Computed values

Compound; Space group; Case; Functional; Remark; Result
orthorhombic PdF₄ (palladium(IV) fluoride); #43; point defect Liᵢ; r2SCAN with HSE06 band edges; further charges may be stable; "number of unpaired spins in charge state +1 0.00; number of unpaired spins in charge state 0 1"
tetragonal Ga₂MgSiAs₄; #121; point defect C_{As}; r2SCAN with HSE06 band edges; further charges may be stable; "number of unpaired spins in charge state 0 1; number of unpaired spins in charge state -1 0.00"
AlN (aluminium nitride); -; point defect Mo_{Al}; r2SCAN with HSE06 band edges; -; "number of unpaired spins in charge state +3 0.00; number of unpaired spins in charge state +2 1; number of unpaired spins in charge state +1 2; number of unpaired spins in charge state 0 1; number of unpaired spins in charge state -1 4"
zincblende boron nitride; -; point defect P_{N}; r2SCAN with HSE06 band edges; -; "number of unpaired spins in charge state +1 1; number of unpaired spins in charge state 0 0.00"
Zr(PO4)F; C2/c; interstitial F; r2SCAN with HSE06 band edges; -; "number of unpaired spins in charge state +1 0.00; number of unpaired spins in charge state 0 1; number of unpaired spins in charge state -1 0.00"
rhombohedral B₆O (hexaboron monoxide); #166; point defect F_{O}; r2SCAN with HSE06 band edges; -; "number of unpaired spins in charge state +1 0.00; number of unpaired spins in charge state 0 1; number of unpaired spins in charge state -1 0.00"
monoclinic Hf₃N₄ (trihafnium tetranitride); #12; point defect Nᵢ; r2SCAN with HSE06 band edges; further charges may be stable; "number of unpaired spins in charge state +3 0.00; number of unpaired spins in charge state +2 1; number of unpaired spins in charge state 0 1; number of unpaired spins in charge state -1 0.00"
monoclinic AgLa₃O₆; #10; point defect Ag_{La}, site 2n at 0.39 0.5 0.23; r2SCAN with HSE06 band edges; further charges may be stable; "number of unpaired spins in charge state 0 0.00; number of unpaired spins in charge state -1 1"
monoclinic Bi₅O₇(NO₃) (pentabismuth heptaoxide nitrate); #14; point defect Hᵢ; r2SCAN with HSE06 band edges; -; "number of unpaired spins in charge state +1 0.00; number of unpaired spins in charge state 0 1; number of unpaired spins in charge state -1 0.00"
SrTiN2; P4/nmm; N vacancy, site 2a at 0.75 0.25 0; r2SCAN with HSE06 band edges; -; "number of unpaired spins in charge state +3 0.00; number of unpaired spins in charge state +2 1; number of unpaired spins in charge state +1 0.00"
SrMg2As2; P-3m1; O on As's site; r2SCAN+rVV10 with HSE06 band edges; -; "number of unpaired spins in charge state +1 0.00; number of unpaired spins in charge state 0 1"
vacancy-ordered double perovskite cesium hexaiodotellurate(IV); -; point defect Nb_{Te}; r2SCAN+rVV10 with HSE06 band edges; -; "number of unpaired spins in charge state +1 0.00; number of unpaired spins in charge state 0 1"
monoclinic ZnCu₂SiTe₂S₂; #5; point defect P_{Si}; r2SCAN with HSE06 band edges; -; "number of unpaired spins in charge state +1 0.00; number of unpaired spins in charge state 0 1; number of unpaired spins in charge state -1 0.00"
Mg2Al2S5; P-3m1; F on S's site, site 2d at 1/3 2/3 0.81; r2SCAN+rVV10 with HSE06 band edges; -; "number of unpaired spins in charge state +1 0.00; number of unpaired spins in charge state 0 1; number of unpaired spins in charge state -1 0.00"
orthorhombic lanthanum yttriate; -; point defect Zr_{La}; r2SCAN with HSE06 band edges; -; "number of unpaired spins in charge state +1 0.00; number of unpaired spins in charge state 0 1; number of unpaired spins in charge state -1 0.00; number of unpaired spins in charge state -2 1; number of unpaired spins in charge state -3 0.00"
corundum-type Mg4Ta2O9; P-3c1; Mg vacancy, site 4d at 1/3 2/3 0.02; r2SCAN with HSE06 band edges; -; "number of unpaired spins in charge state +2 0.00; number of unpaired spins in charge state +1 1; number of unpaired spins in charge state 0 0.00; number of unpaired spins in charge state -1 1; number of unpaired spins in charge state -2 0.00"
tetragonal MoAl₂O₆; #136; point defect Alᵢ; r2SCAN with HSE06 band edges; further charges may be stable; "number of unpaired spins in charge state +3 0.00; number of unpaired spins in charge state +2 1"
Lu2WO6; P212121; Lu on W's site; r2SCAN with HSE06 band edges; further charges may be stable; "number of unpaired spins in charge state -2 1; number of unpaired spins in charge state -3 0.00"
triclinic C₁₈H₁₅CrNO₃; #2; point defect F_{O}, site 2i at 0.41 0.1 0.03; r2SCAN+rVV10 with HSE06 band edges; -; "number of unpaired spins in charge state +1 0.00; number of unpaired spins in charge state 0 1; number of unpaired spins in charge state -1 0.00"
orthorhombic AuKS₅; #72; point defect V_{K}, site 4d at 0.5 0 0; r2SCAN with HSE06 band edges; further charges may be stable; "number of unpaired spins in charge state 0 1; number of unpaired spins in charge state -1 0.00"
Mg3SeS2; Immm; Al on Mg's site, site 4i at 0 0 0.33; r2SCAN with HSE06 band edges; further charges may be stable; "number of unpaired spins in charge state +1 0.00; number of unpaired spins in charge state 0 1"
orthorhombic Zr₂WO₄(PO₄)₂ (zirconium phosphate tungstate); #60; point defect Wᵢ; r2SCAN with HSE06 band edges; further charges may be stable; "number of unpaired spins in charge state +6 0.00; number of unpaired spins in charge state +5 1; number of unpaired spins in charge state +4 2; number of unpaired spins in charge state +3 3; number of unpaired spins in charge state +2 2; number of unpaired spins in charge state +1 1"
orthorhombic ZrP₂O₇ (zirconium(IV) pyrophosphate); #58; point defect Nb_{Zr}; r2SCAN with HSE06 band edges; The perfect crystal gains by a distortion that a defect or a carrier set off in another calculation, so it is probably unstable at 0 K, and these numbers are for the undistorted form; "number of unpaired spins in charge state +1 0.00; number of unpaired spins in charge state 0 1; number of unpaired spins in charge state -1 2"
orthorhombic BiPS₄ (bismuth tetrathiophosphate); #73; point defect Fe_{Bi}, site 8e at 0 0.25 0.11; r2SCAN+rVV10 with HSE06 band edges; further charges may be stable; "number of unpaired spins in charge state 0 5; number of unpaired spins in charge state -1 4"
tetragonal CuAlBr₄ (cuprous aluminum tetrabromide); #112; point defect O_{Br}; r2SCAN+rVV10 with HSE06 band edges; -; "number of unpaired spins in charge state +1 0.00; number of unpaired spins in charge state 0 1; number of unpaired spins in charge state -1 0.00"
defect chalcopyrite zinc gallium telluride; #82; point defect Te_{Zn}; r2SCAN+rVV10 with HSE06 band edges; -; "number of unpaired spins in charge state +2 0.00; number of unpaired spins in charge state +1 1; number of unpaired spins in charge state 0 0.00; number of unpaired spins in charge state -1 1; number of unpaired spins in charge state -2 0.00"
RbSmO2; R-3m; Rb vacancy; r2SCAN with HSE06 band edges; further charges may be stable; "number of unpaired spins in charge state 0 1; number of unpaired spins in charge state -1 0.00"
AlF3; Cmcm; Mg on Al's site, site 4a at 0 0 0; r2SCAN with HSE06 band edges; further charges may be stable; "number of unpaired spins in charge state 0 1; number of unpaired spins in charge state -1 0.00"
cubic diamond (carbon); -; point defect Mg_{C}; r2SCAN with HSE06 band edges; -; "number of unpaired spins in charge state +1 3; number of unpaired spins in charge state 0 2; number of unpaired spins in charge state -1 1; number of unpaired spins in charge state -2 0.00"
tetragonal CdCuAgSiSe₄; #82; point defect Ag_{Cd}; r2SCAN with HSE06 band edges; -; "number of unpaired spins in charge state 0 1; number of unpaired spins in charge state -1 0.00"
cubic aluminum monophosphide; -; point defect P_{Al}; r2SCAN with HSE06 band edges; -; "number of unpaired spins in charge state +2 0.00; number of unpaired spins in charge state +1 1; number of unpaired spins in charge state 0 0.00; number of unpaired spins in charge state -1 1"
MgTa2O6; Pbcn; interstitial H; r2SCAN with HSE06 band edges; -; "number of unpaired spins in charge state +1 0.00; number of unpaired spins in charge state 0 1; number of unpaired spins in charge state -1 0.00"